{"formula": "Cs2AuGaH6", "sg": "No. 8", "xc": "rMS-RPBEl", "calculated smallest direct gap [eV]": 3.851}
{"formula": "FrCsKLaI6", "sg": "No. 216", "xc": "r²SCAN", "remark": "doubtful: the cell and its end members may not have kept one structure", "energy of mixing from Fr2KLaI6 and Cs2KLaI6 in the Fm-3m structure [meV/atom]": 0.006}